First-principles data

| Crystal | Symmetry | Method | Result |
|---|---|---|---|
| trizinc bis(orthophosphate) (Zn3(PO4)2) | Fdd2, #43 | HSE06 hybrid DFT | theoretical energy band gap 5.60 eV |
| copper(II) metasilicate (CuSiO3) | P4/m, #83 | r²SCAN+U+rVV10 | crystal density 3.30 g/cm3; energy relative to competing phases 69 meV atom⁻¹ |
| praseodymium cobalt oxide (PrCoO3) | Pnma, #62 | r²SCAN+U | formation energy from the elements -2.48 eV per atom |
| La3CuO5 | P2_1/m, #11 | r2SCAN meta-GGA | formation energy from the elements -3.07 eV per atom |